CuPt-ordered InAlP2 | DFT (PBE) | energy relative to the P-4m2 ordering 14.80 meV/atom
Ga2PN in No. 46, Ima2 order | SCAN (remark: doubtful: it includes the strain energy of another functional's geometry) | energy relative to the P-4m2 ordering 18.81 meV/atom
SnSi3Ge4 in I-42m | MACE-MPA-0 (machine-learned potential) | energy relative to the P-4m2 ordering 2.589 meV/atom
HgCdTe2 in Ima2 | r2SCAN+rVV10 (remark: doubtful: it includes the strain energy of another functional's geometry) | energy relative to the P-4m2 ordering -0.566 meV/atom